Computed values

Within r²SCAN+rVV10, a Zr atom (bonded to 4 Cl, and to 5 Cu of the surface) of intact adsorbed ZrCl4 on bare Cu(100) (coverage 0.99 per nm²) is found to have a bond length d(Zr-Cl) of 2.48 angstrom, a shortest adsorbate–surface Zr–Cu distance of 2.42 angstrom, a maximum bond length r_max(Zr–Cu_surf) of 3.21 angstrom and a height relative to the topmost heavy atom of the surface before adsorption of 2.1 angstrom.

Within PBE0-D3(BJ)/SMD//B3LYP-D4, the aqueous-phase reaction of H2O2 with the zirconium silicate model cluster Zr(OSiH3)2(OH)–OSiH3 that breaks the Zr–O bond but preserves the O–O bond (3 further explicit waters, etchant at 1 mol/L, a path on which the metal first binds the new group) (remark: this method missed its lab check; the metal has fewer neighbors than in many solids, so may react far more easily than its film; the metal may hold too few waters; ωB97M-V's barriers on metals are below measured ones; forms with a further bridge, which can be much lower, were left out) is found to have a Gibbs energy of activation at 25 °C taken as the largest increase from the reactants or any preceding minimum of 29.2 kJ/mol and a log₁₀(k_TST/s⁻¹) per bond (25 °C, [etchant] = 1 M) of 7.7.

the reaction of NH3 with Ga(OH)2(H2O)–OGa(OH)2(H2O) (model compound for Ga2O3) that cleaves the Ga–O linkage in aqueous solution (3 further explicit waters, etchant at 1 mol/L, a path on which the metal first binds the new group) was studied in ωB97M-V/SMD//B3LYP-D4 (remark: this method missed its lab check; includes the metal's uptake of water; the metal may hold too few waters; forms with a further bridge, which can be much lower, were left out), where its ΔG of the intermediate vs. separated reactants (bond intact, new ligand other than H2O on the metal, 25 °C) equals -20.5 kJ/mol and its ΔG of TS2 vs. separated reactants (Ga–O cleavage, 25 °C) equals 3.1 kJ/mol.

Within r2SCAN meta-GGA, a (01-12)-oriented hexagonal WC surface (P-6m2) (WC-type structure, 16.1 Å slab, with a stepped cut in a cell of 5.79 × 5.82 Å, on one of the slab's two faces, for the W atom 0.74 Å below the outermost atom) (remark: r2SCAN probably overstates the clean faces' magnetism) is found to have a net Bader charge of 1.25 e and a closest W-C contact of 1.979 angstrom.

The etch step *AsH + HCl(g) → Cl (on 1 Ga) + *AsH-H (HCl splitting its H-Cl bond) on GaAs (110) slab with every top Ga bonded to one OH and every top As to one H (1.35 nm² cell) was studied in r²SCAN+rVV10 (remark: the surface is metastable, as it has a lower form), where its length of the As–H bond formed in the reaction, in the product geometry equals 1.50 angstrom.

The S–Ta complex (S_O–Ta_Hf) in monoclinic HfO2 (in its lowest form at each charge) was studied in DD-r²SCAN (remark: the supercell may bias an open shell's anisotropy; not checked against measurements), where its dE_f/dε_∥ ((001) biaxial strain, tension positive, charge state -1, EF = E_VBM) equals -304 meV/% and its strain derivative of the defect formation energy under uniaxial tension along [100], charge state -1, Fermi level at the VBM equals -72 meV/%.

Within PBEsol on r²SCAN geometries, amorphous Ru37Ta37N26 with one Ru atom replaced by K (mean over sites) (remark: not checked against measurements; a learned potential made the glass; some hops differ from the host atom's; only 1 site gave a value; sites were chosen for an easy hop of the host's atom) is found to have a defect-pair binding energy with a neighbouring V_Ru (positive: attractive, negative: repulsive) of 0.84 eV.

Within PBEsol on HSE06 geometries, the Ag–Ga complex (Ag_Zn–Ga_Zn) in wurtzite ZnO (charge +1, spin 1/2, about C1 symmetry, nucleus: Ag with 4 O at 2.08 to 2.43 Å, part of the defect and with the most spin) (remark: transition-metal guests' couplings missed their lab check; the orbital term is left out, and may be large) is found to have an isotropic ¹⁰⁷Ag hf constant of 9.21 MHz and a ¹⁰⁷Ag dipolar hyperfine coupling T (A∥ = a_iso + 2T) of 20.7 MHz.

Within HSE06-D3(BJ)//r²SCAN+rVV10, the reaction Ge(HCOO)3* + HCOOH(g) → Ge(HCOO)4* + H* (on O) at a top Ge atom (originally bonded to 5 O) on GeO2 (rutile, P4₂/mnm, clean (110) surface) (1.43 nm² cell) (remark: not checked against measurements; a state may be metastable; sensitive to the slab's thickness) is found to have a ligand-uptake reaction energy of -0.39 eV.

Ir on Al's site in AuAl2 (Fm-3m) was studied in RPBE on r²SCAN geometries (remark: not checked against measurements), where its solution energy of Ir relative to bulk Ir and bulk Al equals 1.45 eV.

Within HSE06-D3(BJ)//r²SCAN+rVV10, the reaction O-H* + AlMe3 → O-AlMe2* + CH4 (first ligand exchange) on chlorinated α-Al2O3(0001) with surface densities of 5.1 nm⁻² terminal Cl and 5.1 nm⁻² bridging OH (1.37 nm² cell) (remark: r2SCAN+rVV10 missed its lab check on barriers) is found to have a reaction barrier with respect to the adsorbed initial state of 1.26 eV, an energy of the activated complex with the isolated reactants taken as zero of 0.66 eV, a reverse barrier from the adsorbed products of 2.74 eV and an overall Ea (max. rise from any state to a later state, incl. desorption) of 1.26 eV.

Within r²SCAN+rVV10//rev-vdW-DF2, the reaction Ru(dmpd)2* + O* → Ru(CH3C(CH)CHC(CH2)CH3)(dmpd)* + OH* on Ru(0001) (dmpd: 2,4-dimethylpentadienyl) (remark: this method puts whole depositions too far uphill) is found to have a reaction energy relative to isolated adsorbed species, without coadsorbate interactions of -2.42 eV.

(La, W)-codoped t-Hf0.5Zr0.5O2 (P42/nmc) with dopants on 6.25% and 3.12% of cation sites, respectively (stress-free, one quasi-random Zr15Hf14La2WO64 cell) was studied in r2SCAN meta-GGA (remark: the same calculation in r2SCAN+rVV10 missed its lab check), where its orientationally averaged static dielectric constant, clamped cell equals 44.2, its lowest principal low-frequency permittivity at constant strain, electronic plus ionic equals 23.4, its intermediate principal low-frequency dielectric constant at constant strain, ionic plus electronic equals 51.2 and its largest principal static εr at constant strain equals 58.1.

β-Si3N4(0001) with 6.0 OH and 6.0 NH per nm², after adsorbing 1.3 HF per nm² (1.50 nm² cell) was studied in r²SCAN+rVV10 (remark: a rebuilt layer, which a real surface needn't reach; from a provisional projection; the starting surface has a lower form), where its ICOHP_avg,before of retained Si–N back bonds for surface Si that ends up bonded to 1 added F equals -8.11 eV and its mean ICOHP of the intact Si–N back bonds after modification, for surface Si bonded to 1 added F equals -8.48 eV.

Ag(111)-supported Sb5 cluster (lowest form found, unreacted with the surface) was studied in RPBE (remark: the same calculation in r2SCAN+rVV10 missed its lab check), where its per-atom dissociation energy of the supported cluster into isolated adatoms equals 0.41 eV, its adatom detachment energy (one atom, final state an isolated adatom) equals 0.36 eV, its cluster binding energy per atom with respect to atoms in vacuum (> 0 if bound) equals 2.45 eV and its splitting energy into 3-atom + 2-atom adsorbed clusters equals 0.29 eV.

a-In-Sn-O (In:Sn = 9:1) containing an H_i defect (mean over sites, Fermi level at the conduction band minimum, against ½H2) was studied in HSE06 hybrid DFT (remark: a learned potential made the glass; not checked against measurements), where its charged-state formation energy (q = +1) equals -1.27 eV and its defect formation energy for q = -1, with only the hydride counted at q = -1 equals 1.76 eV.

Within HSE06//r²SCAN+rVV10, Ta adatom on monolayer WSe2, biaxial tensile strain ε = 1.5%, single-adatom limit (remark: the same calculation in r2SCAN+rVV10 missed its lab check on barriers; the adatom is metastable, as it's lower once it enters or rearranges the surface; it may sink or react before it hops) is found to have an activation energy for adatom hopping along the easiest direction of 0.631 eV.

Within HSE06 + transition-state theory with a kT/h prefactor, a near-interface Si dangling bond with three Si back-bonds at Al2O3/Si(001) (0.9 Å into the Si from interface 1, the upper (001) face of Si against Al2O3, total charge 0, reaction: Si-H → bare Si + H on a nearby anion) (remark: one path at one site in one model; the atom ends bonded to another, not bare; this method missed its lab check) is found to have a log10 k_−1 (k_−1 in s⁻¹, reverse step, ZPE-corrected) at 125 °C of 6.2 and a log10 k_−1 (k_−1 in s⁻¹, reverse step, ZPE-corrected) at 400 °C of 9.2.

atomic hydrogen on the Ni-terminated (100) surface of δ-Ni2Si (lattice axes b < a < c), precovered with 2.9 PF3 per nm² (1.05 nm² cell) was studied in rev-vdW-DF2, where its minimum bond length from adsorbed-species hydrogen to surface nickel equals 1.64 angstrom.

the reaction MoCp2Cl2* → Mo(cyclo[CCHCHCHCH])CpCl2* + H* on Mo(110) precovered with 1.7 (Cp) per nm² (1.75 nm² cell) was studied in r²SCAN+rVV10//rev-vdW-DF2 (remark: the same calculation in rev-vdW-DF2 missed its lab check on clean surfaces' barriers; the barrier may be too low, as DFT didn't follow the whole path), where its ΔETS relative to the clean surface (gas-phase reference for both) equals 0.27 eV.

the gas-phase protolysis IrCl3 + (CH3)3CNH2 → Ir((CH3)3CNH)Cl2 + HCl was studied in ωB97X-D3(BJ), where its length of the newly formed Ir–N bond in the first product equals 1.78 angstrom, its first-product Mayer bond order for the newly created Ir–N bond equals 1.48, its Hirshfeld charge q(Ir) in the first product equals 0.16 e, its length of the newly formed H–Cl bond in the second product equals 1.28 angstrom and its MBO of the newly formed H–Cl bond in product 2 equals 0.99.

One impact of a neutral 35 eV Ar atom on bare amorphous InGaZnO4 (incident along the normal, on a line that passes 0.86 Å from O 2.0 Å below the top and 1.02 Å from Zn 2.0 Å below the top, slab at 0 K) was studied in r2SCAN meta-GGA (remark: not checked against measurements; one trajectory, not a mean; a learned potential made the glass), where its energy of the relaxed post-impact slab and all outgoing species at rest, relative to the initial slab plus the isolated projectile equals 2.82 eV.

the reaction Mo((CH3)3CN)(N(CH3)2)2* → Mo((CH3)3CN)(N(CH3)2)* + N(CH3)2* on Mo/Si-terminated tetragonal MoSi2(110) was studied in optB88-vdW//rev-vdW-DF2 (remark: the same calculation in rev-vdW-DF2 missed its lab check), where its forward barrier Ea,fwd, referenced to the adsorbed reactant equals 0.60 eV.

Within r²SCAN+rVV10, an O atom (bonded to O, and to Ge of the surface) of intact adsorbed O2 on bare Si0.5Ge0.5(100), with buckled dimers (p(2×2)) (coverage 0.82 per nm²) (remark: one random arrangement of the alloy; at best metastable, as a reacted form is lower) is found to have a bond length d(O-O) of 1.49 angstrom, an O(adsorbate)-Ge(surface) bond distance of 1.88 angstrom and a height relative to the topmost heavy atom of the surface before adsorption of 1.2 angstrom.